Within r2SCAN+rVV10, the reaction O-MoCl4* + HCOOH → O-MoCl3(O2CH)* + HCl (co-reactant's ligand exchange; following O-H* + MoCl5 → O-MoCl4* + HCl; the grafted Mo is bonded to one O of the surface) on α-cristobalite SiO2(101) with 4.9 single silanols per nm² (1.63 nm² cell) (remark: not checked against measurements; includes a rearrangement after desorption) is found to have a desorption energy of the gaseous product of 0.07 eV.